DFT results

HSE06+D3 predicts that Cl4OV2 in C2/m has a volume of 19.5 Å³/atom.